Calculated properties

## wurtzite gallium nitride, v(N)-Sc(Ga), charge -1, spin 1, about Cs symmetry, nucleus: Ga with 3 N at 1.99 to 2.01 Å, 2.89 Å from the atom with the most spin, mean of 2 alike
DD-PBE0 on HSE06 geometries results
remark: the ground state is unsure
C_Q(⁶⁹Ga): -11.7 MHz
local spin population from Voronoi analysis: 0.265 electrons